r2SCAN+rVV10 gives Be9Sn4Te13 in P3m1 a volume of 25.8 Å³/atom.
r2SCAN+rVV10 predicts that IrPdIn2 in Fm-3m has an energy above competing phases of 45 meV/atom and a states at Fermi level of 0.47 per eV per atom.
r2SCAN predicts that Ge1 H2 K2 in No. 2 (remark: the magnetic order is undecided) has a largest atomic moment of 0.01 μB, a magnetisation of 0.02 T and a size of the spin polarisation at Fermi level of 33 %.
Boltzmann equation in the hybrid HSE06 gives Pm2GeO5 in P21/c (temperature: 300) a mean lattice thermal conductivity in HSE06 at 300 K of 2.17 W/(m K), a lattice thermal conductivity in its worst direction at 300 K by the Boltzmann equation in HSE06 of 1.66 W/(m K), a ratio of the best direction's lattice thermal conductivity to the worst's at 300 K by the Boltzmann equation in HSE06 of 1.52, a mean width of the phonons, as a share of their frequency, in HSE06 at 300 K of 2.8 % and a share of the lattice thermal conductivity that is tunnelling between modes at 300 K by the Boltzmann equation in HSE06 of 21.90 %.
r2SCAN+rVV10 gives a (001)-oriented Be2 Cl1 F7 surface in No. 9 (remark: may be polar) a surface energy of 0.83 J/m2.
Boltzmann equation in r2SCAN gives ZnCoS₂ (zinc cobalt sulfide) in No. 26 (remark: without scattering by spins) a ratio of the best direction's lattice thermal conductivity to the worst's at 300 K by the Boltzmann equation in r2SCAN of 1.11, a lattice thermal conductivity in its worst direction at 300 K by the Boltzmann equation in r2SCAN of 32.37 W/(m K) and a mean lattice thermal conductivity in r2SCAN at 300 K of 33.7 W/(m K).
r2SCAN+U predicts that the (110) surface of MgFeScO4 in P4122 (remark: may be polar) has a surface energy of 1.81 J/m2.
r2SCAN+rVV10 gives Zn₇CoTe₈ (zinc cobalt telluride) in No. 216 a shear modulus of 25 GPa and a Young's modulus of 64 GPa.
r2SCAN+rVV10 gives SrNd2Te4 in P2/m an energy of formation of -1.77 eV/atom.
r2SCAN predicts that Ca₃MgO (calcium magnesium oxide) in No. 221 has a shear modulus of 26 GPa and a Young's modulus of 66 GPa.
r2SCAN predicts that Mg₂AlNbO₆ (magnesium aluminum niobium oxide) in No. 146 has a density of 4.31 g/cm³, an energy above competing phases of 40 meV/atom and a cohesive energy of 6.10 eV/atom.
HSE06+D3 predicts that CsCdAlAs₂ (cesium cadmium aluminum arsenide) in No. 62 has an energy of formation of -0.49 eV/atom.
r2SCAN predicts that U₂V₂C₃ (uranium vanadium carbide) in No. 12 has an energy of formation of -0.44 eV/atom.
r2SCAN predicts that V5B6 in Cmmm has a product of λ and the phonons' mean square energy in r2SCAN, with any correction for spin-orbit coupling of 629 meV² and a logarithmic mean energy of the phonons that couple in r2SCAN, with any correction for spin-orbit coupling of 43.2 meV.
HSEsol gives Re3 Si4 Te3 in No. 229 an energy of formation of -0.08 eV/atom.
HSE06 gives Ca₂HgSe₃ (calcium mercury selenide) in No. 164 a calculated least direct gap of 2.26 eV.
PBEsol predicts that BiCuTe₂ (bismuth copper telluride) in No. 160 has a density of 7.49 g/cm³ and an energy above competing phases of 52 meV/atom.
the Bethe-Salpeter equation (on r2SCAN's bands) gives B1 F1 O4 S1 in No. 146 (gap: G0W0) a binding energy of the lowest singlet exciton by the Bethe-Salpeter equation of 2.534 eV, a height of the first bright exciton above the lowest singlet of 0.000 meV, a separation of the lowest singlet from the first that isn't dark of 0.000 meV, a total oscillator strength of the first bright exciton of 0.64 per nm³, a best-polarised oscillator strength of the first bright exciton of 1.0 per nm³ and a height of the lowest singlet exciton above the lowest triplet of 714.9 meV.
r2SCAN, for one domain at 0 K predicts that Ca2Ga2O5 in Ima2 has a size of the longitudinal piezoelectric coefficient d along c of 6.1 pC/N.
r2SCAN+rVV10 gives Sr₂PaP₃ (strontium protactinium phosphide) in No. 71 an energy of formation of -1.40 eV/atom.
Experimentally, Li2Pd3B (P4132) has a band gap of 0 eV (a metal, no gap). r2SCAN predicts that Li₂Pd₃B (lithium palladium boride) in No. 213 has a calculated band gap of 0.00 eV.
r2SCAN gives Ni1 P4 Si5 in No. 82 a calculated band gap of 0.34 eV.
r2SCAN gives Na₂Pt₃Sb (sodium platinum antimonide) in No. 166 a density of 10.99 g/cm³, an energy above competing phases of -5 meV/atom and a states at Fermi level of 0.32 per eV per atom.
r2SCAN gives Cu1 Ga3 P2 Se2 in No. 115 a density of 4.87 g/cm³, an energy above competing phases of 8 meV/atom and a cohesive energy of 3.57 eV/atom.